orthorhombic BaNb2O6(001) deposited on rhombohedral CaUO4(01-12) by r2SCAN+rVV10 => separation work 1.72 J m⁻², d_min (film–substrate) 2.03 angstrom
hexagonal Ti3Se4(11-20) deposited on hexagonal AuSn(10-10) by r2SCAN+rVV10 => separation work 0.70 J m⁻², d_min (film–substrate) 2.68 angstrom, contact potential across the interface 0.12 eV
Cr(110)/TaN-ended ε-TaN-structured TaN(11−21) by r2SCAN+rVV10 => ideal work of separation (W_sep) 3.49 J m⁻², min(W_sep, 2γ_metal) 3.49 J m⁻², contact angle 84 deg, equilibrium interfacial distance d0 2.07 angstrom
zircon-type ThSiO4(100) deposited on cubic KBr(110) by r2SCAN+rVV10 => separation work 0.90 J m⁻², d_min (film–substrate) 2.44 angstrom, interfacial dipole 1.20 eV
BL CrPS3 by r2SCAN+rVV10 (remark: this method failed a lab check: work of separation) => interfacial work of separation 0.265 J m⁻²
P6/mmm LaCu2(10-10) on P4/mcc NbTe4(100) by r2SCAN+rVV10 => separation work 2.26 J m⁻², d_min (film–substrate) 2.53 angstrom, contact potential across the interface -2.07 eV
hexagonal Ru(10-11) deposited on monoclinic AsS2(100) by r2SCAN+rVV10 (remark: this method failed a lab check: work of separation) => separation work 3.42 J m⁻²
tetragonal Mo2N(001) deposited on orthorhombic In4Se3(010) by r2SCAN+rVV10 (remark: this method failed a lab check: work of separation) => separation work 0.98 J m⁻²
tetragonal Sr4P2O(110) deposited on hexagonal CdS(10-10) by r2SCAN+rVV10 => separation work 0.82 J m⁻², d_min (film–substrate) 2.55 angstrom, interfacial dipole -2.22 eV
Nb(110)/Ta-ended Ta2AlC(0001) by r2SCAN+rVV10 (remark: this method failed its lab check) => ideal work of separation (W_sep) 5.53 J m⁻², min(W_sep, 2γ_metal) 4.96 J m⁻², contact angle 0 deg
cubic TiN(100) deposited on cubic YN(100) by r2SCAN+rVV10 (remark: this method failed a lab check: work of separation) => separation work 1.03 J m⁻²
rhombohedral MgAl2Se4(0001) deposited on hexagonal WSe2(0001) by r2SCAN+rVV10 => separation work 0.25 J m⁻², d_min (film–substrate) 3.67 angstrom, interfacial dipole -0.07 eV
RuAl(110)/LiYF4(112) by r2SCAN+rVV10 (remark: this method failed a lab check: a work of adhesion's change between two substrates) => ideal work of separation (W_sep) 0.51 J m⁻², min(W_sep, 2γ_metal) 0.51 J m⁻², contact angle 144 deg
La(111)/MgCO3(10−14) by r2SCAN+rVV10 (remark: this method failed its lab check) => ideal work of separation (W_sep) 0.64 J m⁻², min(W_sep, 2γ_metal) 0.64 J m⁻², contact angle 104 deg
monoclinic Cu2SnS3(010) deposited on orthorhombic Sb2S3(100) by r2SCAN+rVV10 => separation work 0.40 J m⁻², d_min (film–substrate) 2.29 angstrom, interfacial dipole 0.30 eV
orthorhombic Sb2S3(100) deposited on layered perovskite Ca3Ti2O7(100) by r2SCAN+rVV10 => separation work 0.45 J m⁻², d_min (film–substrate) 2.06 angstrom, interfacial dipole 1.71 eV
Pt3Sn(111) on NaF(001) (rock salt structure) by r2SCAN+rVV10 (remark: this method failed a lab check: a work of adhesion's change between two substrates) => ideal work of separation (W_sep) 0.48 J m⁻², min(W_sep, 2γ_metal) 0.48 J m⁻², contact angle 136 deg
cubic Ti2C(110) deposited on cubic CaO(100) by r2SCAN+rVV10 (remark: this method failed a lab check: work of separation) => separation work 1.26 J m⁻²
rhombohedral Te4O9(0001) deposited on hexagonal BN(0001) by r2SCAN+rVV10 => separation work 0.34 J m⁻², d_min (film–substrate) 3.08 angstrom, interfacial dipole 0.19 eV
F-43m ZnTe(100) on I4/mmm K2UO4(001) by r2SCAN+rVV10 => separation work 0.61 J m⁻², d_min (film–substrate) 1.97 angstrom, interfacial dipole 2.70 eV
Fm-3m CaSe(100) on F-43m DyNiSb(100) by r2SCAN+rVV10 => separation work 0.89 J m⁻², d_min (film–substrate) 2.55 angstrom, interfacial dipole -1.03 eV
monoclinic Nb2O5(100) deposited on cubic SrCl2(111) by r2SCAN+rVV10 => separation work 0.51 J m⁻², d_min (film–substrate) 2.68 angstrom, interfacial dipole 0.06 eV
cubic GaAs(110) deposited on mullite-type Bi2Al4O9(010) by r2SCAN+rVV10 => separation work 0.43 J m⁻², d_min (film–substrate) 1.92 angstrom, interfacial dipole 1.27 eV
Au(001)/brookite-structured TiO2(110) by r2SCAN+rVV10 (remark: this method failed a lab check: a work of adhesion's change between two substrates) => ideal work of separation (W_sep) 0.63 J m⁻², min(W_sep, 2γ_metal) 0.63 J m⁻², contact angle 123 deg; vs measured: Au on TiO2: work of adhesion 0.71 J/m² ((110) face, solid metal particles, ultrahigh vacuum, HRSEM particle shape)
Pt(001) on V2C(110) (ζ-Fe2N structure) by r2SCAN+rVV10 (remark: this method failed its lab check) => ideal work of separation (W_sep) 5.62 J m⁻², min(W_sep, 2γ_metal) 5.00 J m⁻², contact angle 0 deg
orthorhombic CaAg(001) deposited on trigonal Sb2Te(0001) by r2SCAN+rVV10 => separation work 1.62 J m⁻², d_min (film–substrate) 2.76 angstrom, contact potential across the interface -1.23 eV
full-Heusler Co2FeAl(100) deposited on orthorhombic InGaN2(100) [wurtzite (11-20)] by r2SCAN+rVV10 (remark: this method failed a lab check: work of separation) => separation work 2.49 J m⁻²
bct In(101) deposited on trigonal Ag2BaS2(0001) by r2SCAN+rVV10 (remark: this method failed a lab check: work of separation) => separation work 0.94 J m⁻²
tetragonal MnGa(101) deposited on delafossite PtCoO2(01-12) by r2SCAN+rVV10 => separation work 2.35 J m⁻², d_min (film–substrate) 1.93 angstrom, contact potential across the interface -0.48 eV
Ag(111)/MoB2(01−12) by r2SCAN+rVV10 => ideal work of separation (W_sep) 2.32 J m⁻², min(W_sep, 2γ_metal) 2.32 J m⁻², contact angle 29 deg, equilibrium interfacial distance d0 1.95 angstrom
tetragonal TiSb2(110) deposited on L-Mg2NF(001) by r2SCAN+rVV10 (remark: this method failed a lab check: work of separation) => separation work 0.78 J m⁻²
tetragonal Pb2ZrTiO6(110) [perovskite (100)] deposited on hexagonal Na3P(0001) by r2SCAN+rVV10 => separation work 1.32 J m⁻², d_min (film–substrate) 2.23 angstrom, interfacial dipole 0.88 eV